Calculated properties

H_i near the a-Al$_{2}$O$_{3}$/1L-WSe$_{2}$ interface (0.4 Å into monolayer WSe$_{2}$ from interface 2, bonded to 1 O in charge state +1 and to 1 Al in charge state -1) was studied in TASK (remark: one site in one model; includes a wider rearrangement of the stack; not converged with the cell's size; its depth differs with its charge; the same calculation in HSE06 missed its lab check), where its transition level above valence band of monolayer WSe2 (+1/-1) equals 1.29 eV. Within HISS, a W vacancy near the interface of amorphous HfO2 on monolayer WSe2 (3.2 Å into the monolayer WSe2 from interface 1, at a site bonded to 6 Se) (remark: one site in one model; a metastable level in HSE06; the carrier is trapped on other atoms nearby; not converged with the cell's size; the same calculation in HSE06 missed its lab check) is found to have a transition level above valence band of monolayer WSe2 (-2/-3) of 1.17 eV.